First-principles data

* B2 AlRu (Pm3̄m), (110) slab, film thickness 4.2 Å: BLYP average DOS within approximately ±0.2 eV of the Fermi level 1.475 states/eV per atom